Within HSE06 on r2SCAN geometries, an O atom (bonded to 3 In and 1 Ga; 3.45 Å from the defect) at interstitial H (charge -1; as H on metal; nearest metals In at 1.8 Å, In at 2.0 Å, Ga at 2.8 Å, In at 3.0 Å and Ga at 3.7 Å) in amorphous In-Ga mixed oxide with a molar In-to-Ga ratio of 3:1 (remark: such values missed their lab check; a learned potential made the glass; usually not the lowest form at this charge) is found to have a nuclear quadrupole coupling constant C_Q of ¹⁷O of -3.20 MHz.

Within DFT-r2SCAN, an O atom (bonded to 4 In at 2.06 to 2.41 Å) in glassy In₂O₃ (sample 1, generated by quenching, no defect introduced) (remark: such values missed their lab check; a learned potential made the glass) is found to have a nuclear quadrupole coupling constant C_Q of ¹⁷O of -1.76 MHz and a η (EFG) of 0.71.

Within HSE06 on r2SCAN geometries, an O atom (bonded to 1 In and 2 Ga; 3.10 Å from the defect) at an O vacancy holding two H (charge 0; as two H on metals; the missing O was bonded to 2 In and 2 Zn; nearest metals In at 1.9 Å, In at 2.2 Å, Zn at 2.3 Å, Zn at 2.3 Å and Ga at 3.4 Å) in amorphous InGaZnO4 of low density (5.24 g/cm³) (remark: such values missed their lab check; a learned potential made the glass) is found to have a nuclear quadrupole coupling constant C_Q of ¹⁷O of 5.27 MHz.

An O atom (bonded to 3 Ga at 1.80 to 2.02 Å) in glassy Ga₂O₃ (sample 1, generated by quenching, no defect introduced) was studied in LAK on r2SCAN geometries (remark: such values missed their lab check; a learned potential made the glass; the sign means little, as η is near 1), where its nuclear quadrupole coupling constant C_Q of ¹⁷O equals 4.93 MHz.